DFT results

[CCSD(T)//ωB97X-D3(BJ)] WO₂Cl₂ + SiH₄ → WO(SiH₃)(OH)Cl₂ (addition, gas phase) (remark: not checked against measurements; its basis overbinds saddles with such heavy atoms, so the barrier is probably too low): enthalpy of the singlet transition state relative to the separated reactants at 298 K = 164.2 kJ mol⁻¹
[r2SCAN] amorphous 1:1:2 indium-gallium-zinc oxide, O atom (bonded to 1 In and 3 Zn; 3.73 Å from the defect) at an O vacancy (charge 0; the missing O was bonded to 1 In and 3 Zn; nearest metals In at 1.6 Å, Zn at 1.8 Å, Zn at 2.3 Å, Zn at 2.4 Å and Ga at 3.6 Å) (remark: such values missed their lab check; a learned potential made the glass): nuclear quadrupole coupling constant C_Q of ¹⁷O = 3.02 MHz, ηQ = 0.24
[RPBE] PtSi (Pnma), exchange of a host Pt atom with a neighboring Pt vacancy, jump vector (-0.5, 0, 0.12) in fractional coordinates, jump length 2.87 Å (remark: not checked against measurements; the crystal distorts easily, so it may depend on the cell): forward hop barrier = 1.99 eV
[scalar-relativistic PBE0] an isolated pair of neutral Mn and As atoms, lowest electronic state found, head-on collision, by centre-of-mass energy (remark: not checked against measurements): classical turning point at 1 eV = 1.811 Å, classical turning point at 3 eV = 1.697 Å, classical turning point at 10 eV = 1.498 Å, classical turning point at 30 eV = 1.273 Å, classical turning point at 100 eV = 1.009 Å, classical turning point at 300 eV = 0.779 Å
[r2SCAN] amorphous InGaZnO₄ cooled from the melt at 270 K/ps, O atom (bonded to 1 Ga and 2 Zn; 1.99 Å from the defect) at an O vacancy holding two H (charge +2; as one H on metal and a hydroxyl; the missing O was bonded to 2 In, 1 Ga and 1 Zn; nearest metals Ga at 1.7 Å, Zn at 2.2 Å, In at 2.3 Å, In at 2.3 Å and In at 3.7 Å) (remark: such values missed their lab check; a learned potential made the glass): nuclear quadrupole coupling constant C_Q of ¹⁷O = 4.52 MHz, ηQ = 0.73
[r2SCAN+rVV10] trivalent silicon defect (neighbors: 2 Ge + 1 O) near the interface of Si-lattice-matched strained Si₀.₇₅Ge₀.₂₅(001) with a HfO₂-on-SiO₂ dielectric, 0.4 Å into the Si0.75Ge0.25 from interface 4, the lower (001) face of Si0.75Ge0.25 against SiO2, total charge 0, reaction: Si-H + HF → Si-F + H2 (remark: one path at one site in one model; the products have a lower arrangement; not checked against measurements): backward barrier = 2.46 eV, energy change of the reaction (products minus reactants) = -0.51 eV
[r2SCAN+rVV10] tetragonal Hf₀.₅Zr₀.₅O₂ in P42/nmc with La at 6.25% and Si at 3.12% of the cation sites and O vacancies at 1.56% of the O sites for charge neutrality, stress-free, Zr₁₅Hf₁₄La₂SiO₆₃ SQS supercell, one configuration (remark: the tetragonal cell is distorted, and is tetragonal only on average): calculated density = 7.960 g/cc, effective IR-active phonon frequency = 217 cm^-1
[HSE06] polar orthorhombic (Pca21) Hf0.5Zr0.5O2 with Y on 12.5% of the cation sites, Ce on 6.25% of the cation sites and compensating vacancies on 3.12% of the O sites, stress-free, one quasi-random Hf13Zr13Y4Ce2O62 cell (remark: not checked against measurements; the polar phase is strongly distorted; a more distorted form of the stress-free polar phase is lower): theoretical band gap Eg (counting any defect levels) = 4.0 eV
[PBEsol] Ti vacancy on Al-terminated L10 TiAl(100), bulk-terminated, minimum-surface-energy termination (remark: not checked against measurements; its lowest form is Al vacancy plus Al on Ti's site; uses lower magnetic states in which it wasn't relaxed): effective formation energy at 300 °C relative to the stoichiometric bulk crystal = 1.10 eV
[rev-vdW-DF2] Os on Al(110) in pseudomorphic registry (remark: the same calculation in r2SCAN+rVV10 missed its lab check on wetting; the first layer mixes with or tears the substrate; includes a change of the substrate itself): incremental formation energy per atom of layer 1 vs. unstrained bulk metal (negative values indicate wetting) = -0.14 eV, Δγ = (EML/sub − E_sub − N E_bulk)/A = -0.19 J/m^2, first-layer binding energy per atom with respect to isolated gas-phase atoms (positive if bound) = 8.85 eV
[r2SCAN-D4//ωB97X-D3(BJ)] gas-phase dissociative electron attachment e⁻ + AlMe2Br → AlMe2⁻ + Br (remark: not checked against measurements): reaction threshold energy from thermochemistry at 0 K = 3.81 eV
[r2SCAN] Si-I, substitutional Cu dopant (Cu_Si), most stable configuration of each charge state (remark: the spin is unsure): relaxation volume ΔV_rel of the +1 charge state, Fermi energy at the valence band edge = -3.4 Å^3, defect relaxation volume in charge state +1 at EF = E_CBM = -6.2 Å^3, min. slope of formation energy vs. (001) biaxial tensile strain across orientational variants of the defect, q = +1, EF = VBM = -53 meV/%, largest (most positive) strain derivative of the formation energy among defect orientations, (001) biaxial tension, charge state +1, Fermi level at the valence band maximum = 183 meV/%, minimum ∂E_form/∂ε over orientations, uniaxial tension along [110] with lateral relaxation, charge state +1, Fermi level at Ev = -25 meV/%, max. dE_f/dε over orientations (uniaxial stress ∥ [110], tensile ε > 0, q = +1, EF = E_VBM) = 86 meV/%